Within r2SCAN+rVV10, a 6-atom Cu cluster on α-cristobalite SiO2(101) with 4.9 single silanols per nm² (lowest form found, unreacted with the surface) (remark: this method missed its lab check; the intact adatom is only metastable) is found to have an average adatom–adatom binding energy per atom of the cluster, isolated-adatom reference (positive = attractive) of 1.66 eV.